First-principles data

## clean (111) facet of Cu, reaction EtI → C2H4I* + H* (by C-H scission; EtI = iodoethane), 0.88 nm² cell, gas at 10 Pa
transition-state theory on rev-vdW-DF2//r2SCAN+rVV10 results
remark: this method missed its lab check on sticking probabilities; a lower path may exist; with estimated vibrations
log10(k/s⁻¹) from the adsorbed state at 250 °C: -0.3

## Si(100) (2×1) reconstructed surface with every dimer atom capped by one H, reaction SiMe3(NMe2) → SiMe3* + NMe2* (opening one of the surface's Si-Si bonds; SiMe3(NMe2) = (dimethylamino)trimethylsilane), 1.18 nm² cell, gas at 10 Pa
transition-state theory on rev-vdW-DF2//r2SCAN+rVV10 results
remark: this method missed its lab check on sticking probabilities; with estimated vibrations
log10(k/s⁻¹) from the adsorbed state at 250 °C: -9.0

## clean (110) facet of W, reaction Hf(NMe2)4 → Hf(NMe2)3* + NMe2* (Hf(NMe2)4 = tetrakis(dimethylamido)hafnium) at a full inhibitor layer of trimethoxy(phenyl)silane (bound by SiPh(OMe)3 → SiC9H13O3* + ½ H2; 1.3 per nm²), 1.48 nm² cell, gas at 10 Pa
transition-state theory on optB88-vdW//r2SCAN+rVV10 results
remark: not checked against measurements; with estimated vibrations
log10(k/s⁻¹) from the adsorbed state at 250 °C: -2.4

## amorphous SiO2 with 4.1 OH per nm², reaction O-[C3H9Si]* + MoO2Cl2 → O-MoO2Cl* + [C3H9Si]Cl at a full inhibitor layer of (dimethylamino)trimethylsilane (bound by SiMe3(NMe2) + H* → SiC3H9* + C2H7N; 2.8 per nm²), less one molecule per cell,, 1.45 nm² cell, gas at 10 Pa
transition-state theory on optB88-vdW//r2SCAN+rVV10 results
remark: not checked against measurements; one patch of a glass that a learned potential made; the slab has a lower form; with estimated vibrations
log10(k/s⁻¹) from the adsorbed state at 400 °C: 2.2